compound & space group & functional & remark & result \\
\hline
hexagonal TaV$_3$Se$_8$ & #187 & r2SCAN+rVV10 & - & second-order elastic constant C$_{11}$ 149 GPa; second-order elastic constant C$_{12}$ 47.5 GPa; second-order elastic constant C$_{13}$ 12.3 GPa; second-order elastic constant C$_{33}$ 40.3 GPa; second-order elastic constant C$_{44}$ 11.0 GPa \\
orthorhombic MoBr$_2$Cl & #59 & r2SCAN+U+rVV10 & - & electron effective mass along a 0.93 m_0; electron mass parallel to the c-axis 1.4 m_0 \\
hexagonal ErCo(CN)$_6$ & #194 & DFT-r2SCAN & 4f levels left out & calculated lowest direct bandgap 4.87 eV \\
hexagonal VS$_2$ (vanadium(IV) sulfide) & #186 & r2SCAN+rVV10 & - & interband imaginary permittivity ε″ at 3 eV 5.4; interband imaginary permittivity ε″ at 5 eV 10 \\
BaPd2Si & Cmcm & DFT-r2SCAN & - & bare Drude plasma energy 4.01 eV; minimum unscreened plasma energy over polarizations 1.32 eV; lowest-energy plasmon 10.26 eV; solar-weighted absorptance of an optically thick sample 48 %; luminous transmittance T$_{lum}$ for a 10 nm thin film 39 %; hyperbolic bandwidth 0.46 eV \\
CHKN4O & P21/c & r2SCAN+rVV10 & - & conduction-band effective mass 4.30 m_0 \\
monoclinic Cs$_3$NaPt$_2$(CN)$_8$·3H$_2$O & #15 & r2SCAN+rVV10 shifted to the HSE06 gap & - & energy at which direct absorption first reaches 1 per micrometre 3.17 eV; calculated onset energy in excess of the band gap E$_g$ 0.00 eV; energy at which direct absorption first reaches 10 per micrometre 3.21 eV; optical absorption coefficient for vertical transitions at a wavelength of 589 nm 0.00 per μm; ideal solar cell efficiency η (thickness L = 0.5 μm, direct absorption) 3.0 % \\
cubic EuNiAmSbO$_6$ & #216 & r2SCAN+U & - & Eu magnetic moment 6.59 μ_B; Ni magnetic moment -1.70 μ_B; Am magnetic moment 6.11 μ_B; O magnetic moment -0.06 μ_B \\